{"compound": "potassium thallium zinc fluoride (KTlZnF4)", "space_group": "I4mm, no. 107", "method": "DFT-r2SCAN", "hole effective mass in the ab plane [m_0]": 1.1}
{"compound": "indium gallium chromium oxide (InGaCr2O6)", "space_group": "R3, no. 146", "method": "r²SCAN+U", "effective valence band density of states (300 K) [cm^-3]": 4.1e+20, "energy separation to the next valence band of the same spin [eV]": 0.04, "E_VBM − E_VBM(opposite spin) [eV]": 1.26}
{"compound": "Ru-Ga compound RuGa", "space_group": "C2/m, no. 12", "method": "DFT-r2SCAN", "mean Bader basin volume V_Bader of Ru [Å³]": 16.1, "mean Bader basin volume V_Bader of Ga [Å³]": 11.6}
{"compound": "Sc2IrAl", "space_group": "P4/mmm", "method": "DFT-r2SCAN", "real part of the dielectric function at 633 nm": 1.9, "imaginary part of the dielectric constant at a wavelength of 633 nm": 25}